Simulation summary

We ran PET-OMAD-S (machine-learned potential) on YPd5Sn (P4/mmm) and found that its mean atomic volume is 18 Å³ per atom.

We ran PET-OMat-S (machine-learned potential) on GeSi2 (I4_1/amd) (-1% [100] uniaxial strain) and found that its mean atomic volume is 21 Å³ per atom.